DFT results

r2SCAN+rVV10 on rev-vdW-DF2 geometries gives an ordered monolayer of the phosphonic acid C11H25O4P (R-PO(OH)2 → RPO3H* + H*, R = 11-hydroxyundecyl, H* on a surface anion) on bare rutile TiO2(110) (3.49 molecules per nm², 2 per cell) (remark: this kind of calculation missed its lab check; sensitive to the slab's thickness; such changes were mostly too negative; protons moved, so the layer isn't quite the equation's product) a Φ_coated − Φ_uncoated (step in E_vac at zero band bending) of -1.64 eV.
BEEF-vdW on rev-vdW-DF2 geometries gives an ordered monolayer of the amine C4H11N (R-NH2 → RNH2*, R = butyl) on bare (10-10) surface of AlN (coverage 3.24 molecules nm⁻², 1 per surface cell) (remark: this kind of calculation missed its lab check; such changes were mostly too negative; protons moved, so the layer isn't quite the equation's product) a Φ_coated − Φ_uncoated (step in E_vac at zero band bending) of -0.18 eV.
BEEF-vdW on rev-vdW-DF2 geometries gives an ordered monolayer of the thiol C12H23F3S (R-SH → RS* + ½ H2, R = 12,12,12-trifluorododecyl) on adsorbate-free Al(111) surface (coverage 4.15 molecules nm⁻², 2 per surface cell) (remark: this kind of calculation missed its lab check; such changes were mostly too negative; a thicker slab binds a little more weakly) a coating-induced work function change of 0.99 eV.
r2SCAN+rVV10 on rev-vdW-DF2 geometries gives an ordered monolayer of the carboxylic acid C11H5F17O2 (R-COOH → RCOO* + ½ H2, R = 1H,1H,2H,2H-perfluorodecyl) on adsorbate-free Au(111) surface (coverage 2.75 molecules nm⁻², 1 per surface cell) (remark: this kind of calculation missed its lab check; such changes were mostly too negative; without the herringbone reconstruction) a coating-induced work function change of 0.31 eV.
BEEF-vdW on rev-vdW-DF2 geometries predicts that an ordered monolayer of the thiol C6HF5S (R-SH → RS* + H*, R = pentafluorophenyl, H* on a surface anion) on adsorbate-free rutile-type SnO2(110) (coverage 2.33 molecules nm⁻², 1 per surface cell) (remark: this kind of calculation missed its lab check; sensitive to the slab's thickness; such changes were mostly too negative) has a Φ_coated − Φ_uncoated (step in E_vac at zero band bending) of -0.29 eV.
BEEF-vdW on rev-vdW-DF2 geometries predicts that an ordered monolayer of the sulfonic acid C6H6O3S (R-SO3H → RSO3* + ½ H2, R = phenyl) on adsorbate-free Cu(100) surface (coverage 5.26 molecules nm⁻², 2 per surface cell) (remark: this kind of calculation missed its lab check; such changes were mostly too negative) has a coating-induced work function change of -1.57 eV.
optB88-vdW on rev-vdW-DF2 geometries gives an ordered monolayer of the thiol C11H24OS (R-SH → RS* + H*, R = 11-hydroxyundecyl, H* on a surface anion) on bare monoclinic ZrO2(-111) substrate (coverage 4.51 molecules nm⁻², 2 per surface cell) (remark: this kind of calculation missed its lab check; such changes were mostly too negative; protons moved, so the layer isn't quite the equation's product) a Φ_coated − Φ_uncoated (step in E_vac at zero band bending) of 0.07 eV.
rev-vdW-DF2 predicts that an ordered monolayer of the phosphonic acid C11H25O4P (R-PO(OH)2 → RPO3H* + ½ H2, R = 11-hydroxyundecyl) on bare Ir(111) (3.93 molecules per nm², 1 per cell) (remark: this kind of calculation missed its lab check; such changes were mostly too negative) has a coating-induced work function change of -1.92 eV.
rev-vdW-DF2 predicts that an ordered monolayer of the amine C8H19N (R-NH2 → RNH2*, R = octyl) on adsorbate-free Rh(111) surface (coverage 5.36 molecules nm⁻², 1 per surface cell) (remark: this kind of calculation missed its lab check; such changes were mostly too negative) has a coating-induced work function change of -3.38 eV.
r2SCAN+rVV10 on rev-vdW-DF2 geometries gives an ordered monolayer of the carboxylic acid C12H25NO2 (R-COOH → RCOO* + ½ H2, R = 11-aminoundecyl) on adsorbate-free Co(0001) surface (coverage 5.44 molecules nm⁻², 2 per surface cell) (remark: this kind of calculation missed its lab check; such changes were mostly too negative) a coating-induced work function change of -2.39 eV.
rev-vdW-DF2 predicts that an ordered monolayer of the phosphonic acid C11H25O3P (R-PO(OH)2 → RPO3H* + H*, R = undecyl, H* on a surface anion) on bare (10-10) surface of GaN (coverage 3.04 molecules nm⁻², 1 per surface cell) (remark: this kind of calculation missed its lab check; such changes were mostly too negative; protons moved, so the layer isn't quite the equation's product) has a Φ_coated − Φ_uncoated (step in E_vac at zero band bending) of 0.43 eV.
r2SCAN+rVV10 on rev-vdW-DF2 geometries gives an ordered monolayer of the carboxylic acid C12H25NO2 (R-COOH → RCOO* + H*, R = 11-aminoundecyl, H* on a surface anion) on bare monoclinic HfO2(001) substrate (coverage 2.53 molecules nm⁻², 2 per surface cell) (remark: this kind of calculation missed its lab check; such changes were mostly too negative; the surface may rebuild to a lower form; includes a rearrangement of the surface) a Φ_coated − Φ_uncoated (step in E_vac at zero band bending) of -1.46 eV.
rev-vdW-DF2 predicts that an ordered monolayer of the sulfonic acid C4H10O3S (R-SO3H → RSO3* + ½ H2, R = butyl) on bare (110) surface of NiAl (coverage 4.33 molecules nm⁻², 1 per surface cell) (remark: this kind of calculation missed its lab check; such changes were mostly too negative) has a coating-induced work function change of -1.40 eV.
BEEF-vdW on rev-vdW-DF2 geometries gives an ordered monolayer of the phosphonic acid C8H19O3P (R-PO(OH)2 → RPO3H* + ½ H2, R = octyl) on adsorbate-free Ni(111) surface (coverage 3.85 molecules nm⁻², 1 per surface cell) (remark: this kind of calculation missed its lab check; such changes were mostly too negative) a coating-induced work function change of -1.00 eV.
r2SCAN+rVV10 on rev-vdW-DF2 geometries predicts that an ordered monolayer of the phosphonic acid C11H23O3P (R-PO(OH)2 → RPO3H* + ½ H2, R = undec-10-enyl) on adsorbate-free Ag(111) surface (coverage 3.97 molecules nm⁻², 2 per surface cell) (remark: this kind of calculation missed its lab check; such changes were mostly too negative) has a coating-induced work function change of -0.17 eV.
BEEF-vdW on rev-vdW-DF2 geometries gives an ordered monolayer of the amine C6H7N (R-NH2 → RNH2*, R = phenyl) on bare (110) surface of RuO2 (coverage 5.1 molecules nm⁻², 2 per surface cell) (remark: this kind of calculation missed its lab check; r2SCAN+rVV10's magnetism here may be an artefact; such changes were mostly too negative; without spin, though the layer may be magnetic) a coating-induced work function change of -2.13 eV.